| Crystal | Space group | Case | expt. | Functional | Refractive index at 589 nm with excitons |
|---|---|---|---|---|---|
| ordered Hf₀.₅Zr₀.₅O₂ | P2/c | - | - | HSE06+BSE | 2.094 |
| zincblende MgSe | F4̄3m | - | MgSe (phase not stated): refractive index 2.48 (at 589 nm) | G0W0+BSE | 2.224 |
| ClO₃ScSr₂ | P4/nmm | +1.5% uniaxial strain along [110] | - | HSE06+BSE | 2.021 |
| Mg2ThS4 | Cmmm | - | - | HSE06+BSE | 2.656 |
| YInGe2O7 | C2 | - | - | G0W0+BSE | 1.831 |
| ordered Ga₀.₅Al₀.₅N | Pmn2₁ | -4.5% biaxial strain in the (001) plane | - | HSE06+BSE | 2.268 |
| Ba₂O₆SnZr | Fm3̄m | - | - | HSE06+BSE | 2.156 |
| rocksalt AlN | - | - | AlN (P63mc): refractive index 2.11 (at 1550 nm, 300 K) | HSE06+BSE | 2.294 |
| O₂Sn | C2/m | - | O2Sn (P42/mnm): refractive index 1.997 (at 589 nm) | HSE06+BSE | 2.013 |
| 10H-CSi | P3m1 | - | CSi (4H, P63mc): refractive index 2.6 | HSE06+BSE | 2.643 |
| rocksalt MgO | - | +3.6% biaxial strain in the (110) plane, other dimensions held | unstrained MgO (Fm-3m): refractive index 1.736 (visible spectrum) | HSE06+BSE | 1.886 |
| Br₂O₂Sr₂Zn | C2/m | - | - | HSE06+BSE | 2.055 |
| BeSe₄Zn₃ | P4̄m2 | - | - | HSE06+BSE | 2.818 |
| trirutile O₆Ta₂Zn | - | +3% uniaxial strain along [001], other dimensions held | - | HSE06+BSE | 2.383 |
| Rb2NaLiSe2 | P-4m2 | on the lattice of Rb2NaLiS2 | - | G0W0+BSE | 2.081 |
| Ca₃O₈Ta₂ | R3̄m | - | - | HSE06+BSE | 1.968 |
| IrPS | P213 | - | - | HSE06+BSE | 3.860 |
| Ag₃NaSe₄Zr | P4̄3m | - | - | G0W0+BSE | 2.582 |
| Ba₂MgS₃ | P3̄m1 | on the lattice of Sr2MgS3 | - | HSE06+BSE | 2.640 |
| ordered Ga₀.₇₅Al₀.₂₅N | I4̄2m | -1.5% uniaxial strain along [001] | - | HSE06+BSE | 2.348 |
| Ge₂N₂O | Cmc2₁ | - | Ge2N2O (phase not stated): refractive index 1.8 (film, GeO2 layer nitrided by long ammonia anneal) | HSE06+BSE | 2.105 |
| Bi2MoO6 | I-42m | - | - | HSE06+BSE | 2.618 |
| CaO | P63/mmc | - | CaO (lime, cubic, Fm-3m): refractive index 1.837 (at 589 nm) | HSE06+BSE | 1.921 |
| K2CdZnF6 | Fm-3m | - | - | G0W0+BSE | 1.522 |